Computed values

Task: estimate the HSE result for low-density amorphous InGaZnO4 (5.24 g/cm³) with one O atom replaced by N (on a host O site, original nearest neighbours Ga (1.86 Å), Ga (1.90 Å), Zn (2.03 Å) and Zn (2.27 Å)) (remark: a learned potential made the glass; not checked against measurements, and a related check on crystals missed; the RPA puts such levels lower in energy; one site in one model; includes a lasting rearrangement of the glass).
Answer: (+/-) defect level below the bottom of the conduction band 1.44 eV

Q: What does HSE give for a Sn-on-Si substitution neighboring a C-on-Si substitution in low quartz (SiO2) (charge +1, spin 1/2, about C1 symmetry, nucleus: Si with 4 O at 1.61 to 1.62 Å, 4.22 Å from the atom with the most spin) (remark: the isotropic part lacks core polarization)?
A: The smallest-magnitude principal value of the ²⁹Si hyperfine tensor is 0.84 MHz, the median-magnitude eigenvalue of A(²⁹Si) is 1.31 MHz and the silicon-29 hyperfine interaction along the principal axis of strongest coupling is 1.32 MHz.

Q: What does TASK give for a Ga vacancy with added H near the interface of amorphous SiO2 on amorphous InGaZnO4 (model 2) (2.4 Å from interface 1 on the amorphous InGaZnO4 side) (remark: one site in one model; the glass itself may hold the carrier; the defect moves or rebonds away from this site; includes a wider rearrangement of the stack; the same calculation in HSE06 missed its lab check)?
A: The +2/0 CTL referenced to the VBM of amorphous InGaZnO4 is 0.84 eV and the 0/-2 CTL referenced to the VBM of amorphous InGaZnO4 is 0.89 eV.

Q: What does r2SCAN+rVV10 give for bis(cyclopentadienyl)dimethylhafnium adsorbed on a full inhibitor layer of aniline (bound by aniline + OH* → C6H6N* + H2O; 4.2 per nm²) on amorphous HfO2 with 6.7 OH/nm² (1.19 nm² supercell) (remark: one patch of a glass that a learned potential made)?
A: The shortest distance from the molecule's H to an inhibitor's C is 2.57 angstrom, the elevation of the precursor's Hf above the highest non-hydrogen atom of the undisturbed layer is 1.6 angstrom and the adsorbate net charge from Bader analysis is -0.01 e.

Q: What does ωB97M-V//ωB97X-D3(BJ) give for gaseous Sb(OH)2⁻ (anion of: dihydroxoantimony)?
A: The lowest-energy spin multiplicity is 1.

Task: estimate the B2GP-PLYP-D3(BJ)//ωB97X-D3(BJ) result for fragmentation of vapor-phase SiF3(O2CH) on electron capture into a structurally rearranged SiF2(O2CH)⁻ ion and a neutral fluorine atom (remark: not checked against measurements).
Answer: thermochemical threshold at 0 K 4.32 eV

Task: estimate the HSE result for Sn-doped t-HfO2 (P42/nmc, 25% Sn on cation sites) (fully relaxed, single Hf24Sn8O64 SQS) (remark: not checked against measurements; the tetragonal cell is distorted, and is tetragonal only on average).
Answer: shortest axis of the pseudocubic unit cell 5.062 angstrom, middle pseudocubic lattice parameter 5.079 angstrom and largest pseudocubic lattice parameter 5.313 angstrom

Q: What does RPBE on rescaled PBEsol geometries give for a free-standing (0001) slab, 0.79 nm thick, of hexagonal Co [P63/mmc] (4-layer slab) (remark: a lower magnetic state may have been missed)?
A: The g(EF), electronic density of states per atom at the Fermi level is 0.653 states/(eV atom).

Task: estimate the transition-state theory on r2SCAN+rVV10 result for the reaction [C4H9N]H* + Hf(NMe2)4 → [C4H9N]Hf(NMe2)3* + HNMe2 (Hf(NMe2)4 = tetrakis(dimethylamido)hafnium) at a full inhibitor layer of butylamine (bound by BuNH2 → C4H10N* + ½ H2; 2.5 per nm²) on bare Ru(0001) slab (1.57 nm² periodic slab, gas held at 10 Pa) (remark: not checked against measurements; an unconfirmed saddle; with estimated vibrations).
Answer: Arrhenius activation energy for reaction from the adsorbed state (250 °C) 0.89 eV, log10 of the pre-exponential factor for the reaction from the adsorbed state in s⁻¹ at 250 °C 8.6, log10[k(250 °C)/s⁻¹] for the adsorbed precursor state reacting 0.0, log10 of the reverse rate constant in s⁻¹ at 250 °C 8.6 and log10 of the reactive sticking coefficient at 250 °C -10.5

Q: What does optB88-vdW//rev-vdW-DF2 give for the reaction cyclo[CH2CH2CH2CH2CH2CH]* → cyclo[CH2CH2CH2CH2CHCH]* + H* on Rh(111) (remark: the same calculation in rev-vdW-DF2 missed its lab check)?
A: The activation barrier relative to the adsorbed reactant is 0.56 eV.

Q: What does HISS give for missing O atom near the interface of amorphous HfO2 with amorphous InGaZn4O7 (6.7 Å deep in a-InGaZn4O7 from interface 1, bonded to 2 Ga and 1 Zn, for EF at the valence band edge of a-InGaZn4O7 and O2 molecules as the reservoir) (remark: one site in one model; not checked against measurements)?
A: The E^f (q = +1) is 1.69 eV and the E^f (q = 0) is 4.04 eV.

Q: What does ωB97M-V//ωB97X-D3(BJ) give for gaseous AsCl2(SH) (name: dichloro(sulfanyl)arsine)?
A: The arsenic 4p content of the orbital containing the added electron in the relaxed negative ion is 69 %, the sulfur 3p content of the orbital containing the added electron in the relaxed negative ion is 16 %, the chlorine 3p content of the orbital containing the added electron in the relaxed negative ion is 12 % and the r_rms of the extra electron's orbital in the relaxed anion is 1.9 angstrom.

Q: What does r2SCAN with HSE06 band edges give for Ru at an interstitial site in rutile GeO2 [P42/mnm] (remark: a lower state may be missing; an unsure finite-size correction; such peaks were too low in GaN)?
A: The photoluminescence peak energy for radiative recombination of a conduction-band electron with the defect in charge state +3 is 1.59 eV.

Q: What does optB88-vdW//rev-vdW-DF2 give for NCCN_ad → 2 CN_ad on Mo(110) (remark: the same calculation in rev-vdW-DF2 missed its lab check)?
A: The activation barrier relative to the adsorbed reactant is 0.40 eV.

Q: What does DD-RSH-CAM give for Ta on Ti's site in cubic SrTiO3 [Pm-3m]?
A: The shortest Ta–O bond length, q = +1 is 1.96 angstrom and the Ta off-site displacement, q = +1 is 0.00 angstrom.

Task: estimate the PBE0-D3(BJ) result for the gas-phase reaction Ga(iPr)3 → GaH(iPr)2 + propene.
Answer: magnitude of the imaginary frequency at the transition state 779 1/cm, d(C-H) of the breaking bond in the transition state 1.675 angstrom, d(Ga-C) of the breaking bond in the transition state 2.169 angstrom and transition-state Ga-H bond length (bond being formed) 1.679 angstrom

Q: What does ωB97M-V/C-PCM//B3LYP-D4 give for Si–O bond hydrolysis of the low-k SiCOH model cluster Si(CH3)2(OH)-OSiH3 in liquid water (model with 3 extra explicit waters, reacting associatively in pure water) (remark: this method missed its lab check)?
A: The ΔG of the reactant complex vs. separated reactants (25 °C) is 19.4 kJ mol⁻¹, the ΔGIM relative to the sum of the isolated reactants (adduct intermediate, T = 25 °C) is 132.5 kJ mol⁻¹ and the product-complex free energy at 25 °C, referenced to the free reactants is 28.3 kJ mol⁻¹.

Q: What does HSE give for Ir at an interstitial site in β-Si3N4 [P63/m] (charge-state-specific ground-state geometry) (remark: not checked against measurements)?
A: The hydrostatic strain-induced shift in formation energy for charge state q = -1 at ΔV/V = -1.5%, with EF at the valence band maximum is 108 meV, the hydrostatic strain-induced shift in formation energy for charge state q = -1 at ΔV/V = +1.5%, with EF at the valence band maximum is -112 meV, the change in defect formation energy at -2% biaxial strain in the (001) plane for charge state -1, with the Fermi level at the VBM is 57 meV, the change in defect formation energy at +2% biaxial strain in the (001) plane for charge state -1, with the Fermi level at the VBM is -101 meV, the change in defect formation energy at -1% strain under uniaxial stress along [100] for charge state -1, most favorable orientation, Fermi level at the VBM is -124 meV and the change in defect formation energy at +1% strain under uniaxial stress along [100] for charge state -1, most favorable orientation, Fermi level at the VBM is -167 meV.

Q: What does a collision-limit estimate on ωB97M(2)//PBE0-D3(BJ) give for the gas-phase reaction Ti(iPr)Cl3 → TiCl3 + iPr (remark: not checked against measurements)?
A: The log10 of the upper limit to the high-pressure-limit rate constant (s⁻¹) at 200 °C is -3.5, the log10 of the upper limit to the high-pressure-limit rate constant (s⁻¹) at 300 °C is 0.5 and the log10 of the upper limit to the high-pressure-limit rate constant (s⁻¹) at 400 °C is 3.2.

Task: estimate the ωB97M(2)//PBE0-D3(BJ) result for the gas-phase reaction P(iPr)3 → PH(iPr)2 + propene (remark: not checked against measurements).
Answer: one-step activation enthalpy at 298 K 301.2 kJ mol⁻¹

Task: estimate the HSE06 band edges on the r2SCAN+rVV10 line-up result for ferroelectric orthorhombic (Pca2_1) Hf0.5Zr0.5O2(001) sandwiched between short-circuited Cu(001) electrodes (tFE = 8 cation layers, ordered alloy, Cu (FCC) strained to match the FE, single domain, abrupt metal/FE interfaces, P = 0 for cubic fluorite) (remark: this method missed its lab check).
Answer: Schottky barrier for electrons ΦBn (P away from the contact) 2.30 eV, electron injection barrier at the electrode to which the polarization points 2.37 eV, p-type SBH (polarization away from the interface) 3.46 eV and p-type SBH (polarization into the interface) 3.39 eV

Task: estimate the PBEsol + defect scattering theory result for a Ga-on-Al substitution in cubic Al3Sc intermetallic [Pm-3m] (remark: not checked against measurements).
Answer: dilute-limit defect resistivity per at.% 0.226 μΩ cm per at.%

Q: What does r2SCAN with HSE06 band edges give for P at an interstitial site in cubic Sc2O3 [Ia-3] (remark: a lower state may be missing; the guest may have taken a host atom's site; the host's gap may be too narrow)?
A: The (-/3-) defect level above the top of the valence band is 4.55 eV and the (-/3-) defect level below the bottom of the conduction band is 1.14 eV.

Q: What does r2SCAN+rVV10 on rev-vdW-DF2 geometries give for an ordered monolayer of the alcohol C4H10O (R-OH → RO* + ½ H2, R = butyl) on unmodified tungsten (110) (4.72 molecules/nm², 1 per cell) (remark: this kind of calculation missed its lab check; such changes were mostly too negative)?
A: The overlayer-induced change in work function ΔW is -2.58 eV.